Calculated properties

At the r2SCAN+rVV10 level, carbon-doped polar orthorhombic Hf<sub>0.5</sub>Zr<sub>0.5</sub>O<sub>2</sub> (space group Pca2_1), C on 1.56% of anion sites, compensating V_O on 1.56% of O sites (stress-free, one quasi-random Hf16Zr16CO62 cell) shows an average QTAIM atomic charge of Hf of 2.72 e, an average QTAIM atomic charge of Zr of 2.66 e, an average QTAIM atomic charge of O of -1.36 e and an average QTAIM atomic charge of C of -1.98 e.
At the r2SCAN+rVV10 level, monoclinic P21/c HfO<sub>2</sub> with 6.25% cation-site Sr doping and 3.12% of O sites vacant for charge compensation (clamped to the polar phase's (001) plane at -2% biaxial strain, in its own lowest orientation, one quasi-random Hf30Sr2O62 cell) shows an average QTAIM atomic charge of Hf of 2.71 e.
According to r2SCAN+rVV10, Ti-doped tetragonal HfO<sub>2</sub> (P42/nmc) with 12.5% of the cation sites substituted (clamped to the polar phase's (111) plane at 0% biaxial strain, in its own lowest orientation, one quasi-random Hf28Ti4O64 cell) (remark: the tetragonal cell is distorted, and is tetragonal only on average) has an average QTAIM atomic charge of Hf of 2.73 e.